Simulation summary

- two-atom system of uncharged Cl and Lu in free space, lowest electronic state found, relative to the separate atoms: scalar-relativistic PBE0 (remark: not checked against measurements) pair potential V(r) at r = 0.3 Å 7071.7 eV, pair potential V(r) at r = 0.35 Å 4718.6 eV, pair potential V(r) at r = 0.4 Å 3267.3 eV, pair potential V(r) at r = 0.45 Å 2307.7 eV, pair potential V(r) at r = 0.5 Å 1649.6 eV, pair potential V(r) at r = 0.6 Å 893.7 eV
- an isolated pair of neutral Cu and Sn atoms, lowest electronic state found, relative to the separate atoms: scalar-relativistic ωB97M-V (remark: not checked against measurements) pair potential V(r) at r = 0.7 Å 668.2 eV, pair potential V(r) at r = 0.8 Å 410.2 eV, pair potential V(r) at r = 0.9 Å 258.6 eV, pair potential V(r) at r = 1 Å 162.9 eV, pair potential V(r) at r = 1.1 Å 101.1 eV, pair potential V(r) at r = 1.2 Å 62.86 eV
- two-atom system of uncharged Au and Hg in free space, lowest electronic state found, relative to the separate atoms: scalar-relativistic r2SCAN (remark: not checked against measurements) pair potential V(r) at r = 1 Å 379.5 eV, pair potential V(r) at r = 1.1 Å 244.9 eV, pair potential V(r) at r = 1.2 Å 159.7 eV, pair potential V(r) at r = 1.3 Å 104.4 eV, pair potential V(r) at r = 1.4 Å 68.68 eV, pair potential V(r) at r = 1.5 Å 44.81 eV
- two-atom system of uncharged C and Rh in free space, lowest electronic state found, relative to the separate atoms: scalar-relativistic Hartree-Fock (remark: not checked against measurements) pair potential V(r) at r = 0.45 Å 754.1 eV, pair potential V(r) at r = 0.5 Å 560.7 eV, pair potential V(r) at r = 0.6 Å 320.7 eV, pair potential V(r) at r = 0.7 Å 179.2 eV, pair potential V(r) at r = 0.8 Å 97.63 eV, pair potential V(r) at r = 0.9 Å 52.59 eV
- two-atom system of uncharged N and Ti in free space, lowest electronic state found, relative to the separate atoms: scalar-relativistic r2SCAN (remark: not checked against measurements; r2SCAN's free Ti atom has a configuration that isn't the lowest in CCSD(T)) pair potential V(r) at r = 0.7 Å 114.4 eV, pair potential V(r) at r = 0.8 Å 61.67 eV, pair potential V(r) at r = 0.9 Å 32.42 eV, pair potential V(r) at r = 1 Å 16.01 eV, pair potential V(r) at r = 1.1 Å 6.570 eV, pair potential V(r) at r = 1.2 Å 0.965 eV
- two-atom system of uncharged K and Br in free space, lowest electronic state found, relative to the separate atoms: scalar-relativistic r2SCAN (remark: not checked against measurements) pair potential V(r) at r = 1.1 Å 85.52 eV, pair potential V(r) at r = 1.2 Å 58.21 eV, pair potential V(r) at r = 1.3 Å 40.47 eV, pair potential V(r) at r = 1.4 Å 28.64 eV, pair potential V(r) at r = 1.5 Å 20.28 eV, pair potential V(r) at r = 1.6 Å 13.74 eV
- two-atom system of uncharged Sc and Sb in free space, lowest electronic state found, relative to the separate atoms: scalar-relativistic PBE0 (remark: not checked against measurements) pair potential V(r) at r = 0.6 Å 1037.4 eV, pair potential V(r) at r = 0.7 Å 607.1 eV, pair potential V(r) at r = 0.8 Å 379.3 eV, pair potential V(r) at r = 0.9 Å 249.2 eV, pair potential V(r) at r = 1 Å 168.2 eV, pair potential V(r) at r = 1.1 Å 114.2 eV
- two-atom system of uncharged Al and Ba in free space, lowest electronic state found, relative to the separate atoms: scalar-relativistic ωB97M-V (remark: not checked against measurements) pair potential V(r) at r = 2 Å 4.421 eV, pair potential V(r) at r = 2.2 Å 2.163 eV, pair potential V(r) at r = 2.4 Å 0.980 eV, pair potential V(r) at r = 2.6 Å 0.148 eV
- two-atom system of uncharged S and Ar in free space, lowest electronic state found, relative to the separate atoms: scalar-relativistic ωB97M-V (remark: not checked against measurements) pair potential V(r) at r = 1 Å 82.42 eV, pair potential V(r) at r = 1.1 Å 52.27 eV, pair potential V(r) at r = 1.2 Å 33.07 eV, pair potential V(r) at r = 1.3 Å 20.95 eV, pair potential V(r) at r = 1.4 Å 13.34 eV, pair potential V(r) at r = 1.5 Å 8.553 eV
- two-atom system of uncharged Mo and Cs in free space, lowest electronic state found, relative to the separate atoms: scalar-relativistic LDA (remark: not checked against measurements) pair potential V(r) at r = 0.8 Å 645.4 eV, pair potential V(r) at r = 0.9 Å 411.6 eV, pair potential V(r) at r = 1 Å 270.5 eV, pair potential V(r) at r = 1.1 Å 179.6 eV, pair potential V(r) at r = 1.2 Å 119.9 eV, pair potential V(r) at r = 1.3 Å 80.74 eV
- two-atom system of uncharged Mo and Lu in free space, lowest electronic state found, relative to the separate atoms: scalar-relativistic PBE0 (remark: not checked against measurements) pair potential V(r) at r = 0.35 Å 9995.9 eV, pair potential V(r) at r = 0.4 Å 6843.1 eV, pair potential V(r) at r = 0.45 Å 4800.2 eV, pair potential V(r) at r = 0.5 Å 3380.3 eV, pair potential V(r) at r = 0.6 Å 1760.5 eV, pair potential V(r) at r = 0.7 Å 993.7 eV
- an isolated pair of neutral C and Tl atoms, lowest electronic state found, relative to the separate atoms: scalar-relativistic PBE0 (remark: not checked against measurements; lacks spin-orbit coupling, which matters here) pair potential V(r) at r = 1.4 Å 7.828 eV, pair potential V(r) at r = 1.5 Å 4.107 eV, pair potential V(r) at r = 1.6 Å 1.757 eV, pair potential V(r) at r = 1.8 Å -1.149 eV, pair potential V(r) at r = 2 Å -2.411 eV
- an isolated pair of neutral Y and Sb atoms, lowest electronic state found, relative to the separate atoms: scalar-relativistic Hartree-Fock (remark: not checked against measurements) pair potential V(r) at r = 0.3 Å 11606.3 eV, pair potential V(r) at r = 0.35 Å 7978.3 eV, pair potential V(r) at r = 0.4 Å 5496.9 eV, pair potential V(r) at r = 0.45 Å 3914.1 eV, pair potential V(r) at r = 0.5 Å 2887.8 eV, pair potential V(r) at r = 0.6 Å 1680.4 eV
- two-atom system of uncharged Fe and Ni in free space, lowest electronic state found, relative to the separate atoms: scalar-relativistic ωB97M-V (remark: not checked against measurements) pair potential V(r) at r = 2 Å -0.424 eV
- two-atom system of uncharged V and Y in free space, lowest electronic state found, relative to the separate atoms: scalar-relativistic LDA (remark: not checked against measurements) pair potential V(r) at r = 0.25 Å 9345.6 eV, pair potential V(r) at r = 0.3 Å 6180.5 eV, pair potential V(r) at r = 0.35 Å 4196.5 eV, pair potential V(r) at r = 0.4 Å 2882.0 eV, pair potential V(r) at r = 0.45 Å 2055.9 eV, pair potential V(r) at r = 0.5 Å 1511.0 eV
- two-atom system of uncharged Ba and Hf in free space, lowest electronic state found, relative to the separate atoms: scalar-relativistic r2SCAN (remark: not checked against measurements; lacks spin-orbit coupling, which matters here) pair potential V(r) at r = 1.8 Å 11.62 eV, pair potential V(r) at r = 2 Å 4.628 eV, pair potential V(r) at r = 2.2 Å 1.178 eV, pair potential V(r) at r = 2.4 Å -0.368 eV, pair potential V(r) at r = 2.6 Å -1.048 eV
- an isolated pair of neutral Cr and Fe atoms, lowest electronic state found, relative to the separate atoms: scalar-relativistic MP2 (remark: not checked against measurements; less sure, as one determinant describes the pair poorly; far from CCSD(T), as second order isn't enough) pair potential V(r) at r = 1.1 Å 22.32 eV, pair potential V(r) at r = 1.2 Å 6.847 eV, pair potential V(r) at r = 1.3 Å -0.048 eV, pair potential V(r) at r = 1.4 Å -1.907 eV, pair potential V(r) at r = 1.5 Å -3.796 eV, pair potential V(r) at r = 1.6 Å -6.433 eV
- two-atom system of uncharged P and Sc in free space, lowest electronic state found, relative to the separate atoms: scalar-relativistic ωB97M-V (remark: not checked against measurements) pair potential V(r) at r = 0.15 Å 10958.7 eV, pair potential V(r) at r = 0.2 Å 6280.2 eV, pair potential V(r) at r = 0.25 Å 3990.9 eV, pair potential V(r) at r = 0.3 Å 2744.9 eV, pair potential V(r) at r = 0.35 Å 1886.0 eV, pair potential V(r) at r = 0.4 Å 1327.4 eV
- two-atom system of uncharged Ge and Se in free space, lowest electronic state found, relative to the separate atoms: scalar-relativistic r2SCAN (remark: not checked against measurements) pair potential V(r) at r = 0.25 Å 11011.1 eV, pair potential V(r) at r = 0.3 Å 7175.1 eV, pair potential V(r) at r = 0.35 Å 4754.8 eV, pair potential V(r) at r = 0.4 Å 3305.2 eV, pair potential V(r) at r = 0.45 Å 2371.3 eV, pair potential V(r) at r = 0.5 Å 1724.3 eV
- two-atom system of uncharged O and Ru in free space, lowest electronic state found, relative to the separate atoms: scalar-relativistic Hartree-Fock (remark: not checked against measurements) pair potential V(r) at r = 1 Å 36.51 eV, pair potential V(r) at r = 1.1 Å 20.72 eV, pair potential V(r) at r = 1.2 Å 11.66 eV, pair potential V(r) at r = 1.3 Å 6.074 eV, pair potential V(r) at r = 1.4 Å 2.395 eV, pair potential V(r) at r = 1.5 Å 0.387 eV
- an isolated pair of neutral Mn and Te atoms, lowest electronic state found, relative to the separate atoms: scalar-relativistic CCSD(T) (remark: not checked against measurements; less sure, as one determinant describes the pair poorly) pair potential V(r) at r = 1.4 Å 31.09 eV
- two-atom system of uncharged I and Hg in free space, lowest electronic state found, relative to the separate atoms: scalar-relativistic ωB97M-V (remark: not checked against measurements) pair potential V(r) at r = 2.6 Å -0.588 eV
- two-atom system of uncharged B and Ne in free space, lowest electronic state found, relative to the separate atoms: scalar-relativistic CCSD(T) (remark: not checked against measurements) pair potential V(r) at r = 0.7 Å 49.03 eV, pair potential V(r) at r = 0.8 Å 28.24 eV, pair potential V(r) at r = 0.9 Å 16.82 eV, pair potential V(r) at r = 1 Å 10.50 eV, pair potential V(r) at r = 1.1 Å 6.922 eV, pair potential V(r) at r = 1.2 Å 4.838 eV
- two-atom system of uncharged Zr and Ba in free space, lowest electronic state found, relative to the separate atoms: scalar-relativistic PBE0 (remark: not checked against measurements) pair potential V(r) at r = 1.4 Å 58.01 eV, pair potential V(r) at r = 1.5 Å 38.85 eV, pair potential V(r) at r = 1.6 Å 25.87 eV, pair potential V(r) at r = 1.8 Å 10.93 eV, pair potential V(r) at r = 2 Å 4.061 eV, pair potential V(r) at r = 2.2 Å 0.846 eV